{"formula": "Cu2HfS3", "sg": "Cmc21", "case": "NSP calculation", "xc": "r2SCAN+rVV10", "calculated density [g cm⁻³]": 6.31, "atomization energy per atom [eV atom⁻¹]": 5.06}
{"formula": "GdScUO6", "sg": "Pmmn", "xc": "r2SCAN", "calculated density [g cm⁻³]": 8.24, "energy relative to the most stable decomposition products [meV atom⁻¹]": 29, "atomization energy per atom [eV atom⁻¹]": 7.01}
{"formula": "NbGe2", "sg": "Fddd", "xc": "r2SCAN", "calculated density [g cm⁻³]": 8.08, "atomization energy per atom [eV atom⁻¹]": 5.02, "N(EF) [per eV per atom]": 0.334, "measured": "NbGe2 (CrSi2 type, P6222): density 8.295 g/cm³ (X-ray density)"}
{"formula": "Ca2SiO4", "sg": "Pbcm", "xc": "r2SCAN", "calculated density [g cm⁻³]": 3.12, "energy relative to the most stable decomposition products [meV atom⁻¹]": 28, "atomization energy per atom [eV atom⁻¹]": 6.18, "measured": "Ca2SiO4 (β, P21/c): density 3.27 g/cm³ (298 K)"}